DFT results

r²SCAN+rVV10 predicts that a zero-bias MIM junction of FE Hf₀.₅Zr₀.₅O₂(001) (Pca2_1) with W(110) on both sides (8 cation planes thick, ordered alloy, bcc W strained to fit the film, abrupt single-domain model, polarization counted from cubic fluorite, with Ru in place of the metal of the electrode's first plane at its top interface, polarized away from the top interface, at the interface that the polarization points toward) (remark: not checked against measurements) has an areal density of contacts from the film's O to the electrode's W of 8.8 per nm², a shortest length of contacts from the film's O to the electrode's W of 2.02 Å, a mean length of contacts from the film's O to the electrode's W of 2.09 Å, an areal density of contacts from the film's Zr to the electrode's W of 15.1 per nm², a shortest length of contacts from the film's Zr to the electrode's W of 2.83 Å and a mean length of contacts from the film's Zr to the electrode's W of 3.27 Å.